First-principles data

rhombohedral Pb₃Hg₃Ba (#160) by r²SCAN, for the best-conducting or the mean polarisation -> energy of the lowest plasmon for the best-conducting or the mean polarisation 9.83 eV
cubic AuMg₂Na (#225) by r²SCAN, for the best-conducting or the mean polarisation -> energy of the lowest plasmon for the best-conducting or the mean polarisation 2.28 eV
orthorhombic NiY₃C₄ (#71) by r²SCAN, for the best-conducting or the mean polarisation -> energy of the lowest plasmon for the best-conducting or the mean polarisation 16.26 eV
tetragonal In₃Li (#139) by r²SCAN, for the best-conducting or the mean polarisation -> energy of the lowest plasmon for the best-conducting or the mean polarisation 11.34 eV
cubic RuMoTi₂ (#225) by r²SCAN, for the best-conducting or the mean polarisation -> energy of the lowest plasmon for the best-conducting or the mean polarisation 10.85 eV
tetragonal V₅S₄ (#87) by r²SCAN, for the best-conducting or the mean polarisation -> energy of the lowest plasmon for the best-conducting or the mean polarisation 23.16 eV
hexagonal AlTaSc₂C₂ (#194) by r²SCAN, for the best-conducting or the mean polarisation (remark: above a zero of ε1 at 2.56 eV that is too damped to count) -> energy of the lowest plasmon for the best-conducting or the mean polarisation 16.76 eV
tetragonal Ni₂BaP₂ (#139) by r²SCAN+rVV10, for the best-conducting or the mean polarisation (remark: above a zero of ε1 at 1.94 eV that is too damped to count) -> energy of the lowest plasmon for the best-conducting or the mean polarisation 13.06 eV
orthorhombic InHf₃N (#63) by r²SCAN+rVV10, for the best-conducting or the mean polarisation -> energy of the lowest plasmon for the best-conducting or the mean polarisation 15.96 eV
trigonal NbTiCCl₂ (#156), wavelength: 633, thickness: 10 by PBEsol, for the best-conducting or the mean polarisation -> energy of the lowest plasmon for the best-conducting or the mean polarisation 22.00 eV
Y2HgZn3 (P6/mmm), wavelength: 633, thickness: 10 by PBE, for the best-conducting or the mean polarisation -> energy of the lowest plasmon for the best-conducting or the mean polarisation 12.94 eV
orthorhombic AlZnLi (#74), wavelength: 200, thickness: 10 by r²SCAN, for the best-conducting or the mean polarisation (remark: above a zero of ε1 at 0.80 eV that is too damped to count) -> energy of the lowest plasmon for the best-conducting or the mean polarisation 12.78 eV
hexagonal NiYSi (#194) by r²SCAN, for the best-conducting or the mean polarisation (remark: above a zero of ε1 at 2.94 eV that is too damped to count) -> energy of the lowest plasmon for the best-conducting or the mean polarisation 15.85 eV
beta-ZnNi (#221) by r²SCAN, for the best-conducting or the mean polarisation -> energy of the lowest plasmon for the best-conducting or the mean polarisation 14.08 eV
SrZnSb2 (P4/nmm) by r²SCAN, for the best-conducting or the mean polarisation (remark: above a zero of ε1 at 1.73 eV that is too damped to count) -> energy of the lowest plasmon for the best-conducting or the mean polarisation 13.32 eV
Tl2TiS2 (P-3m1) by r²SCAN+rVV10, for the best-conducting or the mean polarisation -> energy of the lowest plasmon for the best-conducting or the mean polarisation 8.22 eV